Q: What does HSE06 at r2SCAN's lattice give for the (P_C–Ga_Si) defect complex in 4H-carborundum in P6_3mc (4H polytype, charge 0, Cs symmetry)?
A: The mean P–Si distance (defect P to 3 Si neighbours) is 2.126 Å.